- Ba-Pt-Ag compound Ba₄Pt₂Ag₅ in P2/m: DFT-r2SCAN mean atomic volume 29 A^3/atom